Computed values

PBE0-D3(BJ)//ωB97X-D3(BJ) predicts that gas-phase GeCl3⁺ production via e⁻ + GeCl3(OCH2CF3) → GeCl3⁺ + OCH2CF3 + 2e⁻ (remark: not checked against measurements) has a thermochemical threshold energy at 0 K of 11.94 eV.
transition-state theory on optB88-vdW//r2SCAN+rVV10 gives the reaction O-H* + Ru(EtCp)2 → O-Ru(EtCp)* + EtCpH (Ru(EtCp)2 = bis(ethylcyclopentadienyl)ruthenium) at a full inhibitor layer of acetylacetone (enol) (bound by Hacac + OH* → C5H7O2* + H2O; 3.6 per nm²) on amorphous Al2O3 with 7.2 OH per nm² (1.11 nm² cell, gas at 10 Pa) (remark: not checked against measurements; crowded by its periodic images; from a constrained structure, not a true saddle; one patch of a glass that a learned potential made; the final products' energy is unknown; the slab has a lower form; with estimated vibrations) a log10 of the net rate per site in s⁻¹, ignoring competing reactions (150 °C) of -45.3, a log10 of the net rate per site in s⁻¹, ignoring competing reactions (250 °C) of -37.1 and a log10 of the net rate per site in s⁻¹, ignoring competing reactions (350 °C) of -31.5.